First-principles data

BeZn2S3 (P3m1), (11-20) surface, 3.7 Å film; DFT (PBEsol); electron affinity 3.00 eV
Ga2Se3 (0001) surface (P6122), 12.8 Å film; DFT (PBEsol); electron affinity 4.76 eV
ordered Sn0.5Si0.5O2 (010) surface (Cmmm), 9.7 Å film; DFT (PBEsol); electron affinity 5.66 eV
ZrSSe, freestanding sheet; DFT (PBEsol); electron affinity 5.26 eV
hexagonal diamond Sn (P63/mmc), (0001) surface, 11.4 Å film, hydrogen-capped; revPBE+D3(BJ); electron affinity 4.22 eV
GaAlN2 (P3m1), (11-20) surface, 9.4 Å film; HSE06@PBE; electron affinity 3.08 eV
CaPbTe2, slab model of the (11-20) surface, about 9 Å thick ({110} on the underlying cubic axes), with Se for the outermost Te; DFT-LDA; electron affinity 3.23 eV
BiSbSe3 (R3m), freestanding sheet, 2 layers; PBE+D3(BJ) (remark: doubtful); electron affinity 4.97 eV
Mo3S4Se2 (Cm), freestanding sheet, 2 layers; r2SCAN+D3(BJ)-ATM (remark: doubtful); electron affinity 4.93 eV
zinc-blende GaN (110) surface, 8.0 Å film; DFT (PBE); electron affinity 4.32 eV; vs lab value: GaN (P63mc): electron affinity = 4.1 eV
CsGaSe3 (010) surface (P21/c), 19.2 Å film; PBE0@PBE; electron affinity 1.81 eV
SnSi2 (100) surface (I-4m2), 8.3 Å film, hydrogen-capped; DFT (PBE); electron affinity 3.71 eV